Computed values

orthorhombic Ir₆ZrY₅ in Cmmm, No. 65 by DFT-r2SCAN -> Zr–Ir nearest-neighbor distance 2.85 Å, Y–Ir nearest-neighbor distance 2.89 Å
CaAlB14 in Imma by DFT-r2SCAN -> smallest boron–boron separation d_min 1.75 Å, Al–B nearest-neighbor distance 2.10 Å, Ca–B nearest-neighbor distance 2.51 Å
rhombohedral SnPb₄Se₅ in R-3m, No. 166 by r2SCAN+rVV10 -> Sn–Se nearest-neighbor distance 3.01 Å, Pb–Se nearest-neighbor distance 3.06 Å
orthorhombic Ga₂Ag₃Ba in Cmcm, No. 63 by DFT-r2SCAN -> Ag–Ga nearest-neighbor distance 2.64 Å, Ba–Ag nearest-neighbor distance 3.43 Å